Simulation summary

| Crystal | Case | Theory | Remark | Result |
|---|---|---|---|---|
| the reaction CH3OH* → CH2OH* + H* on Si-terminated NbSi2(10-12) | - | rev-vdW-DF2 | not checked against measurements | ΔrE for separately adsorbed species -0.38 eV |
| NiO(CH2CHCH2)(a) → NiO(a) + CH2CHCH2(a) on the nickel (111) surface | - | r2SCAN+rVV10//rev-vdW-DF2 | this method puts whole depositions too far uphill | ΔrE for separately adsorbed species 0.44 eV |
| amorphous SiO2 with 4.1 OH per nm² | reaction O-H* + IMe → O* and (IMe·H)* (IMe = 1,3-dimethylimidazol-2-ylidene), 1.45 nm² cell | rev-vdW-DF2//r2SCAN+rVV10 | not checked against measurements; one patch of a glass that a learned potential made; the reference surface relaxed to a lower form; the slab has a lower form | reaction energy before product desorption, relative to the separated reactants -2.17 eV |
| CH3CH2CH2CH2(ads) → CH3CH2CH2CH(ads) + H(ads) on RhAl(110) with mixed Al/Rh termination | - | RPBE//rev-vdW-DF2 | not checked against measurements | ΔrE for separately adsorbed species 0.26 eV |
| amorphous Si28B6P4O75 (BPSG, 3 B : 2 P : 14 Si) | reaction B-O + HCl → B-Cl + H-O of one molecule with one B-O bond, mean of representative bonds, n = 3 | PBE0-D3(BJ) on r2SCAN+rVV10 geometries | the same calculation in r2SCAN+rVV10 missed its lab check on reaction energies; the glass is a bond-switching model; at some sites the attacked bond doesn't fully break | E(product) − E(empty glass) − E(free molecule) 0.50 eV |
| RuO(C6H6)(a) → RuO(a) + C6H6(a) on the ruthenium (10-15) surface | - | r2SCAN+rVV10//rev-vdW-DF2 | this method puts whole depositions too far uphill; a bond is so stretched that an adsorbate may be little more than its pieces | ΔrE for separately adsorbed species -0.38 eV |
| reaction of adsorbed Al(CH3)3Cl with adsorbed Ti(CH3)Cl2 to give adsorbed Ti(CH3)2Cl2 and adsorbed Al(CH3)2Cl on Al-terminated γ-TiAl(110) | - | r2SCAN+rVV10//rev-vdW-DF2 | this method puts whole depositions too far uphill; the energy of spin polarization is rev-vdW-DF2's; the slab's lower magnetic state isn't used | ΔrE for separately adsorbed species -1.04 eV |
| reaction Ni(Cp)* → Ni* + (Cp)* on Ni/Si-terminated NiSi(111) | - | r2SCAN+rVV10//rev-vdW-DF2 | this method puts whole depositions too far uphill | ΔrE for separately adsorbed species -0.38 eV |